| formula | space group | case | functional | remark | shortest Cu–O bond length, q = +2 [Å] | off-center displacement of Cu (charge state +2) [Å] |
|---|---|---|---|---|---|---|
| HfZrO₄ (HZO) | Cmmm | Cu_Hf | r²SCAN | this charge state isn't settled | 1.86 | 0.23 |